Simulation summary

At the mTASK level, L12 TaRh3 (uniaxial [110] strain of -3.6%) shows a near-Fermi-level density of states (DOS, window half-width ≈ 0.2 eV) of 0.444 states/eV per atom and a mean Fermi velocity ⟨v_F⟩ of 6.107 10⁵ m/s.
At the r²SCAN+rVV10 level, MnFe2Co3 in P4/mmm (-1.2% (110) biaxial strain) shows a calculated band-gap energy of 0.0 eV.
According to SCAN0, InGa2N3 in Imm2 (at 7.5 GPa) has a calculated band-gap energy of 3.0 eV.
According to MACE-MPA-0 (machine-learned potential), InCoF6 in R-3 has an elastic stiffness c44 of 34.13 GPa, a Poisson's ratio from the Hill-averaged bulk and shear moduli of 0.032, a polycrystalline P-wave velocity of 3.756 km s⁻¹, a speed of sound (shear waves, polycrystal) of 2.611 km s⁻¹ and a Debye temperature from elastic constants of 340.5 K.
At the r²SCAN+D3(BJ) level, BaRaCaWO6 in F-43m shows an average volume per atom of 15 Å^3/atom.
At the hybrid DFT (HSE06) level, LaOH in R-3m shows a calculated band-gap energy of 4.1 eV.
At the OFR2 level, Cr3Si in Pm-3n (-3% biaxial strain in the (111) plane, other dimensions held) shows a near-Fermi-level density of states (DOS, window half-width ≈ 0.2 eV) of 0.615 states/eV per atom, a strain energy per atom of 44.20 meV atom⁻¹ and a half-trace of the in-plane stress tensor (compression negative) of -22.91 GPa.
At the DFT (PBEsol) level, Ti4Pt4In2BiSb in I-4 shows a lowest zone-center optical phonon frequency (negative if imaginary) of 73.04 cm⁻¹.
According to MGGAC, Ra2CdSeO6 in Fm-3m has a m_e* of 0.19 m_e.
According to MVS, CuCd2GaS4 in I-4 has a hole effective mass (harmonic mean over directions) of 0.612 m_e.
At the DFT (r2SCAN) level, LaY2NC2 in P-3m1 (+2% biaxial strain in the (0001) plane) (remark: without LO-TO splitting) shows a highest-frequency Γ mode without LO–TO splitting of 456 cm⁻¹.
According to optB88-vdW, AlW2Mo5 in I4/mmm has a near-Fermi-level density of states (DOS, window half-width ≈ 0.2 eV) of 0.713 states/eV per atom.
According to PET-OMAD-S (machine-learned potential), Al2PAs in Pmc21 has a lattice thermal conductivity (κ_xx + κ_yy + κ_zz)/3 at room temperature of 36.33 W/(m K) and a κ_l,avg (300 K, no isotope scattering) of 36.33 W/(m K).
According to DFT (r2SCAN), SrHfV2O8 in P-3m1 has an E_form of -3.1 eV/atom.
At the vdW-DF2 level, Na3Ag2AuC6 in C2/m shows an E_form of 0.0 eV/atom.
According to M11-L, Zr2Al in I4/mcm (+4.5% [100] uniaxial strain, lateral dimensions fixed) has a near-Fermi-level density of states (DOS, window half-width ≈ 0.2 eV) of 1.069 states/eV per atom.
According to DFT (PBEsol), CaZnSi in I4_1md (remark: without LO-TO splitting) has a highest-frequency Γ mode without LO–TO splitting of 334 cm⁻¹.
According to DFT (PBEsol), WPtCd in P4/nmm (-1.5% (001) biaxial strain) has a near-Fermi-level density of states (DOS, window half-width ≈ 0.2 eV) of 0.415 states/eV per atom, a strain energy per atom of 9.670 meV atom⁻¹ and a half-trace of the in-plane stress tensor (compression negative) of -6.245 GPa.
According to DFT (PBEsol), Mn3FeAl4 in P4/mmm (+1.5% biaxial strain in the (110) plane) (remark: doubtful) has a longest Mn–X distance (X = first-shell neighbor) of 3.178 Å.
According to AM05, SrMgAuSiGe in C2221 has a calculated band-gap energy of 0.0 eV.
According to BEEF-vdW, LaY3O in P4/mmm has an E_form of -1.1 eV/atom.
According to DFT (PBEsol), MgCu2GeSe4 in I-42m has an E_form of -0.5 eV/atom.
At the hybrid DFT (HSE06) level, Y2Ir2In in Immm (-1.5% biaxial strain in the (100) plane) shows an average volume per atom of 21 Å^3/atom.
According to MACE-MPA-0 (machine-learned potential), Ti3C in R-3c has an E_form of -0.5 eV/atom.